Computed values

crystal & symmetry & functional & incompressibility [GPa] \\
\hline
ordered In₀.₂Ga₀.₆Al₀.₂Sb & No. 44 & PBE & 44 \\
Sc₂InBiO₆ & No. 8 & SevenNet-0 (machine-learned potential) & 112 \\